Calculated properties

tantalum manganese phosphide (TaMnP) in P$\bar{6}$2m
functional: r²SCAN
net spin moment: 0.24 μ_B/atom

lithium vanadium oxide (LiV$_3$O$_6$) in R3
functional: r²SCAN
maximum local magnetic moment: 1.23 μB
magnetization: 0.49 T
spin polarization ratio at the Fermi energy (absolute value): 100 %
lowest energy among non-FM spin configurations, referenced to FM: 39 meV per magnetic atom

AlSbOF$_4$ in Cc
functional: r²SCAN
enthalpy of formation: -2.99 eV atom⁻¹

RhVO4 in Pnc2
functional: G0W0 with the Bethe-Salpeter equation (from r²SCAN)
lowest zero-momentum exciton energy E$_X$ (G0W0/BSE): 0.90 eV
calculated exciton binding energy included in the optical gap: 0.09 eV

Cs$_2$TiSb$_2$S$_6$ in P$\bar{3}$
functional: r²SCAN+rVV10
calculated VBM–CBM gap: 1.25 eV

Rb2CuInCl6 in Fm-3m
functional: r²SCAN+rVV10
enthalpy of formation: -1.67 eV atom⁻¹

PbCdTeO$_6$ in P312
functional: AFQMC on cohesion (with the RPA's size correction)
cohesive energy from auxiliary-field quantum Monte Carlo: 3.73 eV atom⁻¹
proportion of the cohesion energy arising from correlation effects: 61 %

RuSiAt in P2$_1$/c
functional: r²SCAN
mean atomic volume: 22.0 Å3/atom